Simulation summary

r2SCAN+rVV10 gives the (001) face of tetragonal LaSb2Se (P4/nmm) a work function of 5.41 eV.
DFT-r2SCAN gives the (21-30) face of hexagonal Hf2W3Al (P63/mmc) a work function of 3.85 eV.